| crystal | symmetry | case | theory | remark | result | measured |
|---|---|---|---|---|---|---|
| Hf2CN | P4/nmm | (110) surface, 11.4 Å film | MACE-MPA-0 (machine-learned potential) | - | surface energy 1.77 J/m² | - |
| strontium zinc phosphide SrZn2P2 | P-3m1 | (11-20) face, 8.1-Å-thick slab | r2SCAN meta-GGA | - | surface energy 0.74 J/m² | - |
| sodium cadmium tin sulfide Na2CdSnS4 | I-4 | (100) face, 9.7-Å-thick slab | DFT (PBEsol) | - | ionisation energy 5.68 eV | - |
| Hf-Fe-Pd compound HfFePd6 | P4/mmm | neutral antisite Pd on the Hf sublattice, 32-atom supercell, referenced to the pure elements | DFT (PBEsol) | - | energy of formation 3.59 eV | - |
| Zn3Cd4SeTe6 | R3m | substitutional Bi impurity at the Te site (site 3 of 6), site fraction 1/18 | DFT (PBEsol) | doubtful: the moment doesn't fit the electron count, so bands are partly filled on this k-mesh | calculated gap between the highest occupied and lowest unoccupied levels 0.000 eV | - |
| Zn3MgSTe3 | Amm2 | - | DFT (PBEsol) | - | V/N 26.9 Å³ per atom | - |
| scheelite-type VYO4 | - | substitutional Bi impurity at the Y site, 25% Bi doping | HISS | - | calculated widest band gap in the vicinity of the Fermi level 4.571 eV; calculated gap between the highest occupied and lowest unoccupied levels 4.571 eV | undoped VYO4 (I41/amd): band gap 3.5 eV (host of activated phosphor) |
| Rh-Co-Ru compound Rh2Co3Ru | P-1 | - | SevenNet-l3i5 (machine-learned potential) | doubtful: it relaxed to a cell whose proportions differ from the given one's by over 8% | bulk modulus B0 251 GPa | - |